Calculated properties

theta-alumina(110) surface (thickness t = 8.6 Å) was studied in HSE06@PBE, where its ionization potential (IP) equals 7.82 eV.